First-principles data

Compound, Space group, Case, Theory, Remark, E_form [eV]
trigonal VSr3Si2O8, P-3m1, "neutral antisite vanadium on the silicon sublattice, 42-atom host supercell, chemical potentials taken from the elemental phases", PBEsol, -, 2.01
cubic Laves phase Ir2Pu, -, "neutral plutonium vacancy defect (VPu), Pu-rich case, periodic cell with 24 atoms", BEEF-vdW, doubtful: it includes the strain energy of another functional's geometry, 3.31
orthorhombic intermetallic CaLa3Pt2, Pmc21, "neutral lanthanum vacancy defect (VLa) (site 1 of 3), 24-atom host supercell, chemical potentials taken from the elemental phases", MACE-MPA-0 (machine-learned potential), -, 1.49
tetragonal intermetallic Fe2Pt9Zn, P4/mmm, "neutral antisite iron on the platinum sublattice (FePt) (site 1 of 4), 48-atom host supercell, chemical potentials taken from the elemental phases", r2SCAN, -, -0.26
In2Al3P5, I-4m2, "neutral In-on-Al antisite (site 2 of 2), 30-atom cell, from the pure elements", PET-MAD-S 1.6 (machine-learned potential), -, 0.73
tetragonal perovskite TiBaO3, -, "neutral oxygen vacancy defect (VO) (next to 2 Ti), 30-atom host supercell, chemical potentials taken from the elemental phases", MACE-MPA-0 (machine-learned potential), "doubtful: the cell, or its vacuum, may be too small for this result", 5.12
hexagonal intermetallic LaYNi4Ga2, P-6m2, "neutral antisite lanthanum on the nickel sublattice (LaNi) (next to 3 Ga, 1 La, 3 Ni and 3 Y), 32-atom host supercell, chemical potentials taken from the elemental phases", LDA, doubtful: it includes the strain energy of another functional's geometry, 1.60
trigonal Ti6N2O, P-31m, "neutral nitrogen vacancy defect (VN), 27-atom host supercell, chemical potentials taken from the elemental phases", PBEsol, -, 4.26
orthorhombic Ga8P3As3Sb2, Amm2, "neutral gallium vacancy defect (VGa) (next to 4 As), 32-atom host supercell, chemical potentials taken from the elemental phases", LDA, doubtful: it includes the strain energy of another functional's geometry, 3.14
tetragonal lanthanum zinc silicide LaZnSi, I41md, "neutral silicon vacancy defect (VSi), 30-atom host supercell, chemical potentials taken from the elemental phases", PET-OMat-S (machine-learned potential), -, 2.19
CuCo2O4, Fd-3m, "neutral O vacancy, 28-atom cell, from the pure elements", r2SCAN, -, 3.73
Ni8Sn2Sb, Immm, "neutral Sn vacancy, 33-atom cell, from the pure elements", HSE06, doubtful: it includes the strain energy of another functional's geometry, 3.80
hexagonal intermetallic Ca2VIr3, P63/mmc, "neutral calcium vacancy defect (Va_Ca), 36-atom host supercell, chemical potentials taken from the elemental phases", PBEsol, -, 2.89
orthorhombic scandium indium nitride Sc5In3N8, Pmmm, "neutral scandium vacancy defect (VSc) (site 2 of 2), 32-atom host supercell, chemical potentials taken from the elemental phases", rMS-RPBEl, doubtful: it includes the strain energy of another functional's geometry, 8.87
Ba2SnGe, P21/m, "neutral Ge vacancy, 32-atom cell, from the pure elements", PBEsol, -, 1.68
orthorhombic Zn3MgSeTe3, Pmm2, "neutral tellurium vacancy defect (VTe) (next to 4 Zn), 32-atom host supercell, chemical potentials taken from the elemental phases", PBEsol, -, 3.15
tetragonal zirconium titanium nitride ZrTi2N3, I4/mmm, "neutral nitrogen vacancy defect (VN) (next to 2 Ti and 4 Zr), 30-atom host supercell, chemical potentials taken from the elemental phases", vdW-DF2, doubtful: it includes the strain energy of another functional's geometry, 2.91
tetragonal magnesium rhodium silicide Mg2Rh2Si, P4/mbm, "neutral rhodium vacancy defect (VRh), 40-atom host supercell, chemical potentials taken from the elemental phases", r2SCAN, -, 2.22
rhombohedral cadmium indium oxide Cd2In2O5, R3m, "neutral oxygen vacancy defect (VO) (site 4 of 5), 36-atom host supercell, chemical potentials taken from the elemental phases", r²SCAN+D4, -, 2.87
trigonal Pt3TaS4Se4, P3m1, "neutral selenium vacancy defect (VSe) (site 4 of 4), 36-atom host supercell, chemical potentials taken from the elemental phases", r²SCAN+SOC, doubtful: it includes the strain energy of another functional's geometry, 1.71
double perovskite FeCa2SbO6, -, "neutral iron vacancy defect (VFe), 40-atom host supercell, chemical potentials taken from the elemental phases", PBEsol, not the ground state, 4.28
rhombohedral intermetallic Ca4In3, R-3, "neutral calcium vacancy defect (VCa) (next to 2 Ca and 6 In), In-rich case, periodic cell with 28 atoms", BLYP, doubtful: it includes the strain energy of another functional's geometry, -0.42
tetragonal intermetallic Zr2Nb2Pd, I4/mmm, "neutral palladium vacancy defect (VPd), 25-atom host supercell, chemical potentials taken from the elemental phases", r2SCAN, -, 2.46
monoclinic tungsten molybdenum oxide W3MoO8, Cm, "neutral tungsten vacancy defect (VW) (site 1 of 3), 36-atom host supercell, chemical potentials taken from the elemental phases", r²SCAN+rVV10, doubtful: it includes the strain energy of another functional's geometry, 0.55
cubic barium strontium silver antimonide BaSrAgSb, F-43m, "neutral barium vacancy defect (VBa), 32-atom host supercell, chemical potentials taken from the elemental phases", HSE06, doubtful: it includes the strain energy of another functional's geometry, 2.56
In6Al2N5P3, Cm, "neutral N interstitial, 32-atom cell, from the pure elements", PBEsol, -, 2.29
shandite Sn2Co3Se2, -, "neutral cobalt vacancy defect (VCo), 28-atom host supercell, chemical potentials taken from the elemental phases", r2SCAN, -, 0.02
Y2Pt8P, Cm, "neutral N interstitial, 33-atom cell, from the pure elements", optB88-vdW, doubtful: it includes the strain energy of another functional's geometry, 1.29
monoclinic PdPt7Ge2Si6, Pm, "neutral platinum vacancy defect (VPt) (site 3 of 7), 32-atom host supercell, chemical potentials taken from the elemental phases", SOGGA, doubtful: it includes the strain energy of another functional's geometry, 1.75
tetragonal cesium silver carbide CsAgC2, P42/mmc, "neutral oxygen interstitial (O_i), 32-atom host supercell, chemical potentials taken from the elemental phases", LDA, doubtful: it includes the strain energy of another functional's geometry, -2.17
hexagonal intermetallic Y6RhIn2, P-62m, "neutral indium self-interstitial (In_i), 27-atom host supercell, chemical potentials taken from the elemental phases", PBEsol, -, 0.31
tetragonal MoGeSi, P4/nmm, "neutral antisite germanium on the silicon sublattice (GeSi), 24-atom host supercell, chemical potentials taken from the elemental phases", rSCAN, doubtful: it includes the strain energy of another functional's geometry, 0.77